Calculated properties

tetragonal MoBe12 (#139) / r²SCAN / width of hyperbolic range: 0.00 eV / mean interband ε2 from 800 to 2500 nm: 39
tetragonal PtAu5Zn8 (#82) / r²SCAN / width of hyperbolic range: 0.00 eV / mean interband ε2 from 800 to 2500 nm: 75
orthorhombic Mg6AgSn5 (#65) / r²SCAN / width of hyperbolic range: 0.00 eV / mean interband ε2 from 800 to 2500 nm: 73
rhombohedral HgTaS2 (#166) / r2SCAN+rVV10 / width of hyperbolic range: 0.03 eV / mean interband ε2 from 800 to 2500 nm: 8.1
tetragonal La2Au4ZnAl3 (#115) / r²SCAN / width of hyperbolic range: 0.00 eV / mean interband ε2 from 800 to 2500 nm: 36
tetragonal Ni2GaAl3 (#115) / r²SCAN / width of hyperbolic range: 0.00 eV / mean interband ε2 from 800 to 2500 nm: 19
Ti2Ta2Ir (I4/mmm) / r²SCAN / width of hyperbolic range: 0.00 eV / mean interband ε2 from 800 to 2500 nm: 49
PdTeS (P3m1) / r2SCAN+rVV10 / width of hyperbolic range: 0.00 eV / mean interband ε2 from 800 to 2500 nm: 53
YCu9Sn2 (P4/mbm) / r²SCAN / width of hyperbolic range: 0.00 eV / mean interband ε2 from 800 to 2500 nm: 61
orthorhombic Ti2NbSnN (#63) / r²SCAN / width of hyperbolic range: 0.00 eV / mean interband ε2 from 800 to 2500 nm: 38
tetragonal Ca2TiIr3Ge4 (#115) / r²SCAN / width of hyperbolic range: 0.00 eV / mean interband ε2 from 800 to 2500 nm: 32
MgZr2Ni (P4mm) / r²SCAN / width of hyperbolic range: 0.00 eV / mean interband ε2 from 800 to 2500 nm: 43
AgIn2 (I41/amd) / r²SCAN / width of hyperbolic range: 0.00 eV / mean interband ε2 from 800 to 2500 nm: 69
tetragonal Sc4Pt3In (#123) / r²SCAN / width of hyperbolic range: 0.00 eV / mean interband ε2 from 800 to 2500 nm: 25
monoclinic Sr2Cu2Al3 (#12) / r²SCAN / width of hyperbolic range: 0.00 eV / mean interband ε2 from 800 to 2500 nm: 28
rhombohedral SrIr2CuGa4 (#166) / r²SCAN / width of hyperbolic range: 0.00 eV / mean interband ε2 from 800 to 2500 nm: 35